HfTiSi4 [F222] by PBEsol → density of states within about 0.2 eV of the Fermi level 0.338 states/eV per atom, shear modulus (Hill average) 110.6 GPa, Young's modulus (Hill average) 265.6 GPa, Drude plasma energy (mean over directions) 5.388 eV, resistivity times mean free path, ρλ (mean over directions) 12.18 10⁻¹⁶ Ω m², Poisson's ratio (Hill average) 0.201